DFT results

amorphous Al2O3 on an amorphous InGaZn4O7 substrate, Zn atom (bonded to 4 O at 1.92 to 2.15 Å; 6.9 Å into the amorphous InGaZn4O7 from the interface) in a stack by r2SCAN ΔSCF on HSE06 geometries (remark: atoms' shifts narrowly missed their lab check; one small model of the interface) → Zn 2p core-level shift with respect to the mean binding energy in the a-InGaZn4O7 interior -0.29 eV
amorphous In-Ga-Zn oxide (In:Ga:Zn = 2:1:2), Zn atom (with a share of the trapped electrons; neighbours O at 1.96, 1.99 and 2.30 Å; nearest metal Zn at 2.42 Å; 3.77 Å from the defect) at interstitial H (charge -1; as a hydroxyl; nearest metals Zn at 2.6 Å, In at 2.7 Å, In at 2.7 Å, In at 2.8 Å and Zn at 3.0 Å) by r2SCAN ΔSCF (remark: not checked against measurements; a learned potential made the glass; metals trap two of the electrons, and in HSE06 such forms are almost never as stable as charge +1; includes a lasting rearrangement of the glass; without the cell's charged background, about 0.2 eV higher per unit of positive charge) → Zn 2p XPS binding energy shift vs. the mean over Zn atoms in the defect-free film 0.27 eV